First-principles data

SrMgBiH (P4/nmm) / PBEsol / E_form -0.6 eV/atom